{"formula": "YMg₁₄Sb", "sg": "#38", "xc": "r²SCAN", "calculated E_g [eV]": 0.00}
{"formula": "Zn₂GeSe₄", "sg": "#121", "xc": "GW (G₀W₀@r2SCAN)", "calculated E_g [eV]": 2.87}
{"formula": "Mn₂Ni₃Pd₃", "sg": "#47", "xc": "r²SCAN", "calculated E_g [eV]": 0.00}
{"formula": "Gd₂GeO₅", "sg": "#62", "xc": "r²SCAN", "calculated E_g [eV]": 3.95}
{"formula": "CuUCl₆", "sg": "#8", "xc": "HSE", "calculated E_g [eV]": 2.54}
{"formula": "SrMnPu₂N₄", "sg": "#63", "xc": "HSE", "calculated E_g [eV]": 1.31}
{"formula": "NaAg2EuF8", "sg": "I422", "xc": "HSE", "calculated E_g [eV]": 2.82}
{"formula": "NaBa₂AgH₆", "sg": "#225", "xc": "HSE", "calculated E_g [eV]": 1.84}
{"formula": "Na₂TlAlF₆", "sg": "#146", "xc": "HSE", "calculated E_g [eV]": 6.09}
{"formula": "LiWSb₂O₈", "sg": "#65", "xc": "HSE", "calculated E_g [eV]": 0.30}
{"formula": "Cr3B7O13Br", "sg": "F-43c", "xc": "HSE", "calculated E_g [eV]": 4.34}
{"formula": "AgHg₂AlTe₄", "sg": "#121", "xc": "HSE", "calculated E_g [eV]": 0.97}
{"formula": "Tl₂Re₃S₆", "sg": "#15", "xc": "HSE", "calculated E_g [eV]": 1.86}
{"formula": "Rb₂UBr₆", "sg": "#225", "xc": "HSE", "calculated E_g [eV]": 2.99}
{"formula": "TlSrIO6", "sg": "P312", "xc": "HSE", "calculated E_g [eV]": 3.27}
{"formula": "Er₂HfS₅", "sg": "#62", "xc": "HSE", "remark": "4f levels left out", "calculated E_g [eV]": 2.07}